Computed values

[HISS] Co2 Cu1 F8 Sr1 (Cmmm, #65), (010) surface, slab thickness = 10.8 Å: largest on-site spin moment = 2.742 μ_B
[HISS] iron(II,III) oxide (Amm2, #38): largest on-site spin moment = 4.041 μ_B; vs experiment: Fe3O4 (Fd-3m): ordered moment = 3.82 μB (for Fe, A site, polarized neutron diffraction)
[hybrid DFT (HSE06)] F6 Fr1 Rh1 (R-3, #148), (11-20) surface, slab thickness = 12.0 Å (remark: doubtful: the cell isn't fully relaxed): largest on-site spin moment = 1.187 μ_B
[DFT (r2SCAN)] La2 Li1 O6 Ru1 (P2₁/c, #14), La_Ru (q = 0) center, cell size N_atoms = 40 (remark: not the ground state; doubtful: differences from other cells or methods may come from unequal k-meshes, smearings or other settings): largest on-site spin moment = 1.567 μ_B